Within G0W0@ωB97X-D3(BJ)//ωB97X-D3(BJ), gaseous BMe2(StBu) (name: (tert-butanethiolato)dimethylborane) is found to have a binding energy of occupied level 1 (counted from the highest, with levels of like energy grouped) of 9.4 eV, a binding energy of occupied level 2 (counted from the highest, with levels of like energy grouped) of 10.2 eV, a binding energy of occupied level 3 (counted from the highest, with levels of like energy grouped) of 10.9 eV, a binding energy of occupied level 4 (counted from the highest, with levels of like energy grouped) of 11.9 eV, a binding energy of occupied level 5 (counted from the highest, with levels of like energy grouped) of 12.3 eV and a binding energy of occupied level 6 (counted from the highest, with levels of like energy grouped) of 13.2 eV.

Within G0W0@ωB97X-D3(BJ)//ωB97X-D3(BJ), gaseous PH2Cl (name: chlorophosphine) is found to have a binding energy of occupied level 1 (counted from the highest, with levels of like energy grouped) of 10.3 eV, a binding energy of occupied level 2 (counted from the highest, with levels of like energy grouped) of 11.8 eV, a binding energy of occupied level 3 (counted from the highest, with levels of like energy grouped) of 12.8 eV, a binding energy of occupied level 4 (counted from the highest, with levels of like energy grouped) of 14.5 eV and a binding energy of occupied level 5 (counted from the highest, with levels of like energy grouped) of 14.8 eV.

Within G0W0@ωB97X-D3(BJ)//ωB97X-D3(BJ), gaseous SeO3 (name: selenium trioxide) is found to have a binding energy of occupied level 1 (counted from the highest, with levels of like energy grouped) of 12.9 eV, a binding energy of occupied level 2 (counted from the highest, with levels of like energy grouped) of 13.5 eV, a binding energy of occupied level 3 (counted from the highest, with levels of like energy grouped) of 14.0 eV, a binding energy of occupied level 4 (counted from the highest, with levels of like energy grouped) of 17.0 eV and a binding energy of occupied level 5 (counted from the highest, with levels of like energy grouped) of 17.0 eV.

Within G0W0@ωB97X-D3(BJ)//ωB97X-D3(BJ), gaseous Y(MeCp) (name: (methylcyclopentadienyl)yttrium) (remark: not checked against measurements; a ground state's spin is unsure) is found to have a binding energy of occupied level 1 (counted from the highest, with levels of like energy grouped) of 5.4 eV, a binding energy of occupied level 2 (counted from the highest, with levels of like energy grouped) of 8.9 eV, a binding energy of occupied level 3 (counted from the highest, with levels of like energy grouped) of 9.1 eV, a binding energy of occupied level 4 (counted from the highest, with levels of like energy grouped) of 12.7 eV, a binding energy of occupied level 5 (counted from the highest, with levels of like energy grouped) of 13.0 eV and a binding energy of occupied level 6 (counted from the highest, with levels of like energy grouped) of 13.1 eV.

gaseous SiMeF2 (name: difluoro(methyl)silicon) was studied in G0W0@ωB97X-D3(BJ)//ωB97X-D3(BJ) (remark: not checked against measurements), where its binding energy of occupied level 1 (counted from the highest, with levels of like energy grouped) equals 9.2 eV, its binding energy of occupied level 2 (counted from the highest, with levels of like energy grouped) equals 13.1 eV, its binding energy of occupied level 3 (counted from the highest, with levels of like energy grouped) equals 13.7 eV, its binding energy of occupied level 4 (counted from the highest, with levels of like energy grouped) equals 14.9 eV, its binding energy of occupied level 5 (counted from the highest, with levels of like energy grouped) equals 15.0 eV and its binding energy of occupied level 6 (counted from the highest, with levels of like energy grouped) equals 15.5 eV.

gaseous Si(OMe)3(dmp) (name: (3-dimethylaminopropyl)trimethoxysilane) was studied in G0W0@ωB97X-D3(BJ)//ωB97X-D3(BJ), where its binding energy of occupied level 1 (counted from the highest, with levels of like energy grouped) equals 8.3 eV, its binding energy of occupied level 2 (counted from the highest, with levels of like energy grouped) equals 10.2 eV, its binding energy of occupied level 3 (counted from the highest, with levels of like energy grouped) equals 10.4 eV, its binding energy of occupied level 4 (counted from the highest, with levels of like energy grouped) equals 10.7 eV, its binding energy of occupied level 5 (counted from the highest, with levels of like energy grouped) equals 11.2 eV and its binding energy of occupied level 6 (counted from the highest, with levels of like energy grouped) equals 11.7 eV.

Within G0W0@ωB97X-D3(BJ)//ωB97X-D3(BJ), gaseous MoO2Cl2(NMe3) (name: dichlorodioxo(trimethylamine)molybdenum) (remark: not checked against measurements) is found to have a binding energy of occupied level 1 (counted from the highest, with levels of like energy grouped) of 10.7 eV, a binding energy of occupied level 2 (counted from the highest, with levels of like energy grouped) of 10.8 eV, a binding energy of occupied level 3 (counted from the highest, with levels of like energy grouped) of 11.1 eV, a binding energy of occupied level 4 (counted from the highest, with levels of like energy grouped) of 11.5 eV, a binding energy of occupied level 5 (counted from the highest, with levels of like energy grouped) of 11.7 eV and a binding energy of occupied level 6 (counted from the highest, with levels of like energy grouped) of 11.9 eV.

gaseous SbCl3(PH3) (name: trichloro(phosphine)antimony) was studied in G0W0@ωB97X-D3(BJ)//ωB97X-D3(BJ), where its binding energy of occupied level 1 (counted from the highest, with levels of like energy grouped) equals 10.0 eV.

Within G0W0@ωB97X-D3(BJ)//ωB97X-D3(BJ), gaseous SiMe3(dmae) (name: (2-dimethylaminoethoxy)trimethylsilane) is found to have a binding energy of occupied level 1 (counted from the highest, with levels of like energy grouped) of 8.7 eV, a binding energy of occupied level 2 (counted from the highest, with levels of like energy grouped) of 9.9 eV, a binding energy of occupied level 3 (counted from the highest, with levels of like energy grouped) of 10.4 eV, a binding energy of occupied level 4 (counted from the highest, with levels of like energy grouped) of 11.3 eV, a binding energy of occupied level 5 (counted from the highest, with levels of like energy grouped) of 12.7 eV and a binding energy of occupied level 6 (counted from the highest, with levels of like energy grouped) of 13.0 eV.

Within G0W0@ωB97X-D3(BJ)//ωB97X-D3(BJ), gaseous CF3Br (name: bromotrifluoromethane) is found to have a binding energy of occupied level 1 (counted from the highest, with levels of like energy grouped) of 11.9 eV, a binding energy of occupied level 2 (counted from the highest, with levels of like energy grouped) of 14.2 eV, a binding energy of occupied level 3 (counted from the highest, with levels of like energy grouped) of 16.0 eV, a binding energy of occupied level 4 (counted from the highest, with levels of like energy grouped) of 16.6 eV, a binding energy of occupied level 5 (counted from the highest, with levels of like energy grouped) of 17.6 eV and a binding energy of occupied level 6 (counted from the highest, with levels of like energy grouped) of 19.9 eV.

gaseous Fe(dmbd)(CO)2 (name: dicarbonyl(2,3-dimethylbutadiene)iron) was studied in G0W0@ωB97X-D3(BJ)//ωB97X-D3(BJ) (remark: not checked against measurements; a ground state's spin is unsure), where its binding energy of occupied level 1 (counted from the highest, with levels of like energy grouped) equals 7.3 eV, its binding energy of occupied level 2 (counted from the highest, with levels of like energy grouped) equals 7.4 eV, its binding energy of occupied level 3 (counted from the highest, with levels of like energy grouped) equals 7.6 eV, its binding energy of occupied level 4 (counted from the highest, with levels of like energy grouped) equals 8.1 eV, its binding energy of occupied level 5 (counted from the highest, with levels of like energy grouped) equals 8.6 eV and its binding energy of occupied level 6 (counted from the highest, with levels of like energy grouped) equals 8.8 eV.

Within G0W0@ωB97X-D3(BJ)//ωB97X-D3(BJ), gaseous MoCpMe(CO) (name: carbonyl(cyclopentadienyl)(methyl)molybdenum) (remark: not checked against measurements; a ground state's spin is unsure) is found to have a binding energy of occupied level 1 (counted from the highest, with levels of like energy grouped) of 6.9 eV, a binding energy of occupied level 2 (counted from the highest, with levels of like energy grouped) of 7.2 eV, a binding energy of occupied level 3 (counted from the highest, with levels of like energy grouped) of 7.5 eV, a binding energy of occupied level 4 (counted from the highest, with levels of like energy grouped) of 7.7 eV, a binding energy of occupied level 5 (counted from the highest, with levels of like energy grouped) of 8.8 eV and a binding energy of occupied level 6 (counted from the highest, with levels of like energy grouped) of 9.1 eV.

Within G0W0@ωB97X-D3(BJ)//ωB97X-D3(BJ), gaseous SiHF2I (name: difluoroiodosilane) is found to have a binding energy of occupied level 1 (counted from the highest, with levels of like energy grouped) of 10.7 eV, a binding energy of occupied level 2 (counted from the highest, with levels of like energy grouped) of 12.5 eV, a binding energy of occupied level 3 (counted from the highest, with levels of like energy grouped) of 15.0 eV, a binding energy of occupied level 4 (counted from the highest, with levels of like energy grouped) of 15.9 eV, a binding energy of occupied level 5 (counted from the highest, with levels of like energy grouped) of 16.3 eV and a binding energy of occupied level 6 (counted from the highest, with levels of like energy grouped) of 17.1 eV.

gaseous HfCp2F (name: bis(cyclopentadienyl)fluorohafnium) was studied in G0W0@ωB97X-D3(BJ)//ωB97X-D3(BJ) (remark: not checked against measurements), where its binding energy of occupied level 1 (counted from the highest, with levels of like energy grouped) equals 5.7 eV, its binding energy of occupied level 2 (counted from the highest, with levels of like energy grouped) equals 8.7 eV, its binding energy of occupied level 3 (counted from the highest, with levels of like energy grouped) equals 9.1 eV, its binding energy of occupied level 4 (counted from the highest, with levels of like energy grouped) equals 9.4 eV, its binding energy of occupied level 5 (counted from the highest, with levels of like energy grouped) equals 9.6 eV and its binding energy of occupied level 6 (counted from the highest, with levels of like energy grouped) equals 13.1 eV.

gaseous GaH2(AsH3) (name: (arsine)dihydridogallium) was studied in G0W0@ωB97X-D3(BJ)//ωB97X-D3(BJ) (remark: not checked against measurements), where its binding energy of occupied level 1 (counted from the highest, with levels of like energy grouped) equals 6.8 eV, its binding energy of occupied level 2 (counted from the highest, with levels of like energy grouped) equals 10.3 eV, its binding energy of occupied level 3 (counted from the highest, with levels of like energy grouped) equals 10.7 eV, its binding energy of occupied level 4 (counted from the highest, with levels of like energy grouped) equals 10.8 eV, its binding energy of occupied level 5 (counted from the highest, with levels of like energy grouped) equals 11.1 eV and its binding energy of occupied level 6 (counted from the highest, with levels of like energy grouped) equals 14.2 eV.

Within G0W0@ωB97X-D3(BJ)//ωB97X-D3(BJ), gaseous TiCl2(OH) (name: dichloro(hydroxo)titanium) (remark: not checked against measurements) is found to have a binding energy of occupied level 1 (counted from the highest, with levels of like energy grouped) of 9.1 eV, a binding energy of occupied level 2 (counted from the highest, with levels of like energy grouped) of 11.6 eV, a binding energy of occupied level 3 (counted from the highest, with levels of like energy grouped) of 12.1 eV, a binding energy of occupied level 4 (counted from the highest, with levels of like energy grouped) of 12.6 eV, a binding energy of occupied level 5 (counted from the highest, with levels of like energy grouped) of 13.2 eV and a binding energy of occupied level 6 (counted from the highest, with levels of like energy grouped) of 13.2 eV.

gaseous ZnH(NHtBu) (name: (tert-butylamido)hydridozinc) was studied in G0W0@ωB97X-D3(BJ)//ωB97X-D3(BJ), where its binding energy of occupied level 1 (counted from the highest, with levels of like energy grouped) equals 8.2 eV.

gaseous RuF2(CO)2 (name: dicarbonyldifluororuthenium) was studied in G0W0@ωB97X-D3(BJ)//ωB97X-D3(BJ) (remark: not checked against measurements; a ground state's spin is unsure), where its binding energy of occupied level 1 (counted from the highest, with levels of like energy grouped) equals 10.2 eV, its binding energy of occupied level 2 (counted from the highest, with levels of like energy grouped) equals 12.1 eV, its binding energy of occupied level 3 (counted from the highest, with levels of like energy grouped) equals 13.3 eV, its binding energy of occupied level 4 (counted from the highest, with levels of like energy grouped) equals 13.6 eV, its binding energy of occupied level 5 (counted from the highest, with levels of like energy grouped) equals 14.2 eV and its binding energy of occupied level 6 (counted from the highest, with levels of like energy grouped) equals 14.6 eV.

Within G0W0@ωB97X-D3(BJ)//ωB97X-D3(BJ), gaseous GaH2(OMe) (name: dihydrido(methoxo)gallium) is found to have a binding energy of occupied level 1 (counted from the highest, with levels of like energy grouped) of 10.5 eV.

Within G0W0@ωB97X-D3(BJ)//ωB97X-D3(BJ), gaseous Ga(SiH3)2 (name: bis(silyl)gallium) (remark: not checked against measurements) is found to have a binding energy of occupied level 1 (counted from the highest, with levels of like energy grouped) of 7.2 eV, a binding energy of occupied level 2 (counted from the highest, with levels of like energy grouped) of 9.1 eV, a binding energy of occupied level 3 (counted from the highest, with levels of like energy grouped) of 9.5 eV, a binding energy of occupied level 4 (counted from the highest, with levels of like energy grouped) of 12.5 eV, a binding energy of occupied level 5 (counted from the highest, with levels of like energy grouped) of 12.9 eV and a binding energy of occupied level 6 (counted from the highest, with levels of like energy grouped) of 13.6 eV.

Within G0W0@ωB97X-D3(BJ)//ωB97X-D3(BJ), gaseous ReF6 (name: rhenium hexafluoride) (remark: not checked against measurements) is found to have a binding energy of occupied level 1 (counted from the highest, with levels of like energy grouped) of 11.2 eV, a binding energy of occupied level 2 (counted from the highest, with levels of like energy grouped) of 15.4 eV, a binding energy of occupied level 3 (counted from the highest, with levels of like energy grouped) of 15.7 eV, a binding energy of occupied level 4 (counted from the highest, with levels of like energy grouped) of 16.1 eV, a binding energy of occupied level 5 (counted from the highest, with levels of like energy grouped) of 16.4 eV and a binding energy of occupied level 6 (counted from the highest, with levels of like energy grouped) of 17.2 eV.

gaseous Mo(CO)4(PH3) (name: tetracarbonyl(phosphine)molybdenum) was studied in G0W0@ωB97X-D3(BJ)//ωB97X-D3(BJ) (remark: not checked against measurements), where its binding energy of occupied level 1 (counted from the highest, with levels of like energy grouped) equals 7.7 eV, its binding energy of occupied level 2 (counted from the highest, with levels of like energy grouped) equals 7.9 eV, its binding energy of occupied level 3 (counted from the highest, with levels of like energy grouped) equals 11.6 eV, its binding energy of occupied level 4 (counted from the highest, with levels of like energy grouped) equals 13.4 eV, its binding energy of occupied level 5 (counted from the highest, with levels of like energy grouped) equals 14.2 eV and its binding energy of occupied level 6 (counted from the highest, with levels of like energy grouped) equals 14.3 eV.

gaseous CCl (name: chloromethylidyne radical) was studied in G0W0@ωB97X-D3(BJ)//ωB97X-D3(BJ) (remark: not checked against measurements), where its binding energy of occupied level 1 (counted from the highest, with levels of like energy grouped) equals 9.2 eV, its binding energy of occupied level 2 (counted from the highest, with levels of like energy grouped) equals 12.3 eV, its binding energy of occupied level 3 (counted from the highest, with levels of like energy grouped) equals 13.2 eV, its binding energy of occupied level 4 (counted from the highest, with levels of like energy grouped) equals 13.9 eV, its binding energy of occupied level 5 (counted from the highest, with levels of like energy grouped) equals 14.4 eV and its binding energy of occupied level 6 (counted from the highest, with levels of like energy grouped) equals 14.8 eV.

gaseous SbH2Me (name: dihydrido(methyl)antimony) was studied in G0W0@ωB97X-D3(BJ)//ωB97X-D3(BJ), where its binding energy of occupied level 1 (counted from the highest, with levels of like energy grouped) equals 9.3 eV.

gaseous H2O2 (name: hydrogen peroxide) was studied in G0W0@ωB97X-D3(BJ)//ωB97X-D3(BJ), where its binding energy of occupied level 1 (counted from the highest, with levels of like energy grouped) equals 11.6 eV, its binding energy of occupied level 2 (counted from the highest, with levels of like energy grouped) equals 12.8 eV, its binding energy of occupied level 3 (counted from the highest, with levels of like energy grouped) equals 15.6 eV, its binding energy of occupied level 4 (counted from the highest, with levels of like energy grouped) equals 17.7 eV and its binding energy of occupied level 5 (counted from the highest, with levels of like energy grouped) equals 18.8 eV.

gaseous Sc(SiMe3)Cl2 (name: dichloro(trimethylsilyl)scandium) was studied in G0W0@ωB97X-D3(BJ)//ωB97X-D3(BJ) (remark: not checked against measurements), where its binding energy of occupied level 1 (counted from the highest, with levels of like energy grouped) equals 8.3 eV, its binding energy of occupied level 2 (counted from the highest, with levels of like energy grouped) equals 10.8 eV, its binding energy of occupied level 3 (counted from the highest, with levels of like energy grouped) equals 11.8 eV, its binding energy of occupied level 4 (counted from the highest, with levels of like energy grouped) equals 12.0 eV, its binding energy of occupied level 5 (counted from the highest, with levels of like energy grouped) equals 12.3 eV and its binding energy of occupied level 6 (counted from the highest, with levels of like energy grouped) equals 13.0 eV.

Within G0W0@ωB97X-D3(BJ)//ωB97X-D3(BJ), gaseous IrOI (name: iodooxoiridium) (remark: not checked against measurements; a ground state's spin is unsure; spin-contaminated) is found to have a binding energy of occupied level 1 (counted from the highest, with levels of like energy grouped) of 9.3 eV, a binding energy of occupied level 2 (counted from the highest, with levels of like energy grouped) of 9.9 eV, a binding energy of occupied level 3 (counted from the highest, with levels of like energy grouped) of 11.0 eV, a binding energy of occupied level 4 (counted from the highest, with levels of like energy grouped) of 11.2 eV, a binding energy of occupied level 5 (counted from the highest, with levels of like energy grouped) of 12.1 eV and a binding energy of occupied level 6 (counted from the highest, with levels of like energy grouped) of 14.3 eV.

gaseous Zr(OMe)4(PH3) (name: tetramethoxo(phosphine)zirconium) was studied in G0W0@ωB97X-D3(BJ)//ωB97X-D3(BJ) (remark: not checked against measurements), where its binding energy of occupied level 1 (counted from the highest, with levels of like energy grouped) equals 9.5 eV, its binding energy of occupied level 2 (counted from the highest, with levels of like energy grouped) equals 9.7 eV, its binding energy of occupied level 3 (counted from the highest, with levels of like energy grouped) equals 10.3 eV, its binding energy of occupied level 4 (counted from the highest, with levels of like energy grouped) equals 10.9 eV, its binding energy of occupied level 5 (counted from the highest, with levels of like energy grouped) equals 11.3 eV and its binding energy of occupied level 6 (counted from the highest, with levels of like energy grouped) equals 14.0 eV.

Within G0W0@ωB97X-D3(BJ)//ωB97X-D3(BJ), gaseous [TaF5]2 (name: tantalum pentafluoride dimer) (remark: not checked against measurements) is found to have a binding energy of occupied level 1 (counted from the highest, with levels of like energy grouped) of 15.6 eV, a binding energy of occupied level 2 (counted from the highest, with levels of like energy grouped) of 15.9 eV, a binding energy of occupied level 3 (counted from the highest, with levels of like energy grouped) of 16.3 eV, a binding energy of occupied level 4 (counted from the highest, with levels of like energy grouped) of 16.7 eV, a binding energy of occupied level 5 (counted from the highest, with levels of like energy grouped) of 17.0 eV and a binding energy of occupied level 6 (counted from the highest, with levels of like energy grouped) of 17.5 eV.

gaseous Te(NH2) (name: amidotellurium) was studied in G0W0@ωB97X-D3(BJ)//ωB97X-D3(BJ) (remark: not checked against measurements), where its binding energy of occupied level 1 (counted from the highest, with levels of like energy grouped) equals 8.1 eV, its binding energy of occupied level 2 (counted from the highest, with levels of like energy grouped) equals 8.4 eV, its binding energy of occupied level 3 (counted from the highest, with levels of like energy grouped) equals 8.4 eV, its binding energy of occupied level 4 (counted from the highest, with levels of like energy grouped) equals 10.5 eV, its binding energy of occupied level 5 (counted from the highest, with levels of like energy grouped) equals 11.6 eV and its binding energy of occupied level 6 (counted from the highest, with levels of like energy grouped) equals 13.2 eV.

gaseous SnCl2(AsH3) (name: (arsine)dichlorotin) was studied in G0W0@ωB97X-D3(BJ)//ωB97X-D3(BJ), where its binding energy of occupied level 1 (counted from the highest, with levels of like energy grouped) equals 9.3 eV.

Within G0W0@ωB97X-D3(BJ)//ωB97X-D3(BJ), gaseous Mg(OAc) (name: (acetato)magnesium) (remark: not checked against measurements) is found to have a binding energy of occupied level 1 (counted from the highest, with levels of like energy grouped) of 7.1 eV, a binding energy of occupied level 2 (counted from the highest, with levels of like energy grouped) of 11.2 eV, a binding energy of occupied level 3 (counted from the highest, with levels of like energy grouped) of 12.0 eV, a binding energy of occupied level 4 (counted from the highest, with levels of like energy grouped) of 14.0 eV, a binding energy of occupied level 5 (counted from the highest, with levels of like energy grouped) of 14.6 eV and a binding energy of occupied level 6 (counted from the highest, with levels of like energy grouped) of 16.1 eV.